Calculated properties

Cl6K3Sc in R-3, no. 148, +2.4% uniaxial strain along [0001], other dimensions held by MACE-MPA-0 (machine-learned potential) -> E_strained − E_unstrained 1.195 meV atom⁻¹, σ (uniaxial, tension positive) 0.496 GPa
S2Se2TeTi in P-1, no. 2, +3.6% biaxial strain in the (100) plane by optPBE-vdW -> E_strained − E_unstrained 11.79 meV atom⁻¹, mean in-plane stress σ∥ (positive = tensile) 2.043 GPa
Mg2PN3 in Cmc21, -1% biaxial strain in the (100) plane by TM -> E_strained − E_unstrained 2.009 meV atom⁻¹, mean in-plane stress σ∥ (positive = tensile) -2.780 GPa
Bi2O4Sr in R-3m, no. 166, +3% uniaxial strain along [11-20] by CHGNet 0.3.0+D3(BJ) (machine-learned potential) -> E_strained − E_unstrained 1.137 meV atom⁻¹, σ (uniaxial, tension positive) 0.786 GPa
AsIRa2 in R-3m, no. 166, -2% uniaxial strain along [11-20] by DFT-PBEsol -> E_strained − E_unstrained 1.691 meV atom⁻¹, σ (uniaxial, tension positive) -0.612 GPa
H2NNa in P-42_1m, no. 113, -1% biaxial strain in the (001) plane by r2SCAN+D3(BJ) -> E_strained − E_unstrained 0.375 meV atom⁻¹, mean in-plane stress σ∥ (positive = tensile) -0.648 GPa
ordered CdS0.25Se0.75 in Pm, no. 6, +1.6% biaxial strain in the (001) plane by Stillinger-Weber (force field) -> E_strained − E_unstrained 4.873 meV atom⁻¹, mean in-plane stress σ∥ (positive = tensile) 1.742 GPa
AlPd2Ta in P4/mmm, no. 123, +2% biaxial strain in the (001) plane by PET-OMat-S (machine-learned potential) -> E_strained − E_unstrained 8.572 meV atom⁻¹, mean in-plane stress σ∥ (positive = tensile) 4.114 GPa
ZnGeO3 (zinc metagermanate) in Amm2, no. 38, +1.6% uniaxial strain along [010] by DFT-r2SCAN -> E_strained − E_unstrained 2.355 meV atom⁻¹, σ (uniaxial, tension positive) 3.344 GPa
Al2S5SeZn3 in R3, no. 146, -1.5% biaxial strain in the (0001) plane by DFT-r2SCAN -> E_strained − E_unstrained 3.206 meV atom⁻¹, mean in-plane stress σ∥ (positive = tensile) -1.654 GPa
ordered CuIn0.5Al0.5Se2 in I-4, no. 82, +1.5% biaxial strain in the (001) plane by DFT-r2SCAN -> E_strained − E_unstrained 2.281 meV atom⁻¹, mean in-plane stress σ∥ (positive = tensile) 1.040 GPa
GeN2OSi in Cm, no. 8, +1.5% biaxial strain in the (001) plane by PET-MAD-S 1.6 (machine-learned potential) -> E_strained − E_unstrained 4.804 meV atom⁻¹, mean in-plane stress σ∥ (positive = tensile) 4.004 GPa
In4Al3As2Sb5 in R3m, +1% uniaxial strain along [0001] by MACE-MPA-0 (machine-learned potential) -> E_strained − E_unstrained 0.704 meV atom⁻¹, σ (uniaxial, tension positive) 0.715 GPa
wurtzite zinc(II) sulfide in P6_3mc, no. 186, +1% biaxial strain in the (10-10) plane by DFT-PBEsol -> E_strained − E_unstrained 1.182 meV atom⁻¹, mean in-plane stress σ∥ (positive = tensile) 1.380 GPa
Al2In2NP3 in Pmm2, no. 25, +3% uniaxial strain along [010], other dimensions held by GFN1-xTB (tight binding) -> E_strained − E_unstrained 7.037 meV atom⁻¹, σ (uniaxial, tension positive) 3.483 GPa
rock-salt tin monotelluride in Fm-3m, no. 225, +3% uniaxial strain along [110] by BLYP -> E_strained − E_unstrained 4.661 meV atom⁻¹, σ (uniaxial, tension positive) 1.383 GPa
ordered TiPtGe0.5Si0.5 in R3m, no. 160, -0.75% uniaxial strain along [0001] by SevenNet-0 (machine-learned potential) -> E_strained − E_unstrained 0.197 meV atom⁻¹, σ (uniaxial, tension positive) -0.413 GPa
BiSbGeO5 in Cm, +2.4% uniaxial strain along [001] by r2SCAN+SOC -> E_strained − E_unstrained 2.937 meV atom⁻¹, σ (uniaxial, tension positive) 2.638 GPa
KMg4Sb3 in R-3m, no. 166, +1% biaxial strain in the (0001) plane by DFT-PBEsol -> E_strained − E_unstrained 1.514 meV atom⁻¹, mean in-plane stress σ∥ (positive = tensile) 0.797 GPa
γ-CuTi, +1.5% biaxial strain in the (110) plane by SevenNet-l3i5 (machine-learned potential) -> E_strained − E_unstrained 4.535 meV atom⁻¹, mean in-plane stress σ∥ (positive = tensile) 3.277 GPa
double perovskite Ba2O6SbSc, +2.25% biaxial strain in the (001) plane, other dimensions held by SCAN -> E_strained − E_unstrained 14.72 meV atom⁻¹, mean in-plane stress σ∥ (positive = tensile) 7.464 GPa
CdMg4O6Zn in P-3m1, no. 164, -1.6% uniaxial strain along [0001] by DFT-PBEsol -> E_strained − E_unstrained 2.307 meV atom⁻¹, σ (uniaxial, tension positive) -4.369 GPa
AlLuO6Y2 in R-3, no. 148, -2% biaxial strain in the (10-10) plane by SevenNet-l3i5+D3(BJ) (machine-learned potential) -> E_strained − E_unstrained 7.884 meV atom⁻¹, mean in-plane stress σ∥ (positive = tensile) -5.287 GPa
hexagonal close-packed titanium, -0.8% uniaxial strain along [1-100] by GFN1-xTB (tight binding) -> E_strained − E_unstrained 0.389 meV atom⁻¹, σ (uniaxial, tension positive) -1.375 GPa
Br2ClNbO in C2, no. 5, -2.4% uniaxial strain along [100] by r2SCAN+D3(BJ) -> E_strained − E_unstrained 1.118 meV atom⁻¹, σ (uniaxial, tension positive) -0.617 GPa
wurtzite AlN in P63mc, +0.5% uniaxial strain along [0001] by revTPSS -> E_strained − E_unstrained 0.239 meV atom⁻¹, σ (uniaxial, tension positive) 1.600 GPa
ordered Hg0.5Zn0.5S in Pna2_1, no. 33, +1% biaxial strain in the (001) plane by DFT-r2SCAN -> E_strained − E_unstrained 1.684 meV atom⁻¹, mean in-plane stress σ∥ (positive = tensile) 1.189 GPa
Zn2OS in I-42d, -1.2% biaxial strain in the (100) plane by DFT-PBEsol -> E_strained − E_unstrained 1.668 meV atom⁻¹, mean in-plane stress σ∥ (positive = tensile) -1.202 GPa
Pd3PtSr2 in R-3m, no. 166, +1.6% biaxial strain in the (10-10) plane by PET-MAD-S 1.6 (machine-learned potential) -> E_strained − E_unstrained 4.450 meV atom⁻¹, mean in-plane stress σ∥ (positive = tensile) 2.231 GPa
Al5As3InSb3 in P3m1, no. 156, -1.5% biaxial strain in the (11-20) plane by DFT-r2SCAN -> E_strained − E_unstrained 4.940 meV atom⁻¹, mean in-plane stress σ∥ (positive = tensile) -1.973 GPa
Al4In2P3Sb3 in P3m1, no. 156, -1% biaxial strain in the (11-20) plane by DFT-PBEsol -> E_strained − E_unstrained 1.943 meV atom⁻¹, mean in-plane stress σ∥ (positive = tensile) -1.191 GPa
KTaO3 (potassium tantalum oxide) in Pm-3m, no. 221, -0.75% biaxial strain in the (110) plane by rVV10 -> E_strained − E_unstrained 1.899 meV atom⁻¹, mean in-plane stress σ∥ (positive = tensile) -2.965 GPa